Calculated properties

Task: estimate the PET-OMat-S (machine-learned potential) result for Fe$_3$Cr (space group P$\bar{6}$m2).
Answer: lowest optical phonon at the zone centre (negative if imaginary) 116.7 cm⁻¹

Q: What does DFT-HSE06 give for SnHgPb$_2$S$_4$ (space group R$\bar{3}$m)?
A: The computed band gap is 0.73 eV.

Task: estimate the DFT-PBEsol result for Pb$_4$GeSTe$_4$ (space group I4mm).
Answer: computed band gap 0.31 eV

Task: estimate the SOGGA result for NiPd$_2$PtGe$_4$ (space group Pm) (uniaxial strain ε = +3% along [001]).
Answer: volume 15.2 Å³/atom